Within r²SCAN, Ti<sub>29</sub>N<sub>30</sub> (space group P4/m, tetragonal) is found to have an E<sub>form</sub> of -1.9 eV per atom. Cu<sub>3</sub>AuO<sub>4</sub> (space group P2/m, monoclinic) was studied in r²SCAN, where its E<sub>form</sub> equals -0.6 eV per atom. NaLi<sub>2</sub>SF (space group P6<sub>3</sub>/mmc, hexagonal) was studied in r2SCAN+rVV10, where its E<sub>form</sub> equals -2.1 eV per atom. Lu<sub>2</sub>Te<sub>3</sub> (space group R-3m, rhombohedral) was studied in HSE06+D3, where its E<sub>form</sub> equals -1.5 eV per atom. Within r²SCAN, KInZr<sub>2</sub>Te<sub>4</sub> (space group R-3m, rhombohedral) is found to have an E<sub>form</sub> of -0.9 eV per atom. Within r2SCAN+rVV10, YScSb<sub>2</sub> (space group R-3m, rhombohedral) is found to have an E<sub>form</sub> of -1.3 eV per atom. Within r²SCAN, Rb<sub>3</sub>Sc<sub>7</sub>Zr<sub>3</sub>S<sub>15</sub> (space group Cm, monoclinic) is found to have an E<sub>form</sub> of -2.0 eV per atom. Within r2SCAN+rVV10, BaScON (space group P4/nmm) is found to have an E<sub>form</sub> of -2.5 eV per atom.